unsupported 8-cation-layer (011) slab cleaved from ferroelectric o-ZrO₂ (Pca21), polar axis c, with 1 NH3 taken up on each face per 38 Å² cell; r2SCAN+rVV10 (remark: not checked against measurements; it may have no barrier to the lower form; only metastable); mean bond length in cation layer 7 (counted from the polarization's positive face) 2.138 Å; mean bond length in cation layer 8 (counted from the polarization's positive face) 2.116 Å
unsupported 8-cation-layer (101) slab cleaved from ferroelectric o-Hf₀.₅Zr₀.₅O₂ (Pca21), polar axis c, Hf and Zr in alternate planes, with 3 H2O taken up on each face and 1 × (H⁺ taken off on the positive face and H⁺ added on the negative face) per 37 Å² cell; r2SCAN+rVV10 (remark: not checked against measurements); mean bond length in cation layer 7 (counted from the polarization's positive face) 2.143 Å; mean bond length in cation layer 8 (counted from the polarization's positive face) 2.122 Å
unsupported 8-cation-layer (011) slab cleaved from ferroelectric o-HfO₂ (Pca21), polar axis c, with 1 × (O replaced by N on the positive face and H⁺ added on the negative face) per 37 Å² cell; r2SCAN+rVV10 (remark: not checked against measurements); mean bond length in cation layer 7 (counted from the polarization's positive face) 2.137 Å; mean bond length in cation layer 8 (counted from the polarization's positive face) 2.080 Å